CeEuTe4 in P4mm / r2SCAN+rVV10 / nearest-neighbour Te–Te distance: 3.15 Å / nearest-neighbour Ce–Te distance: 3.25 Å / nearest-neighbour Eu–Te distance: 3.25 Å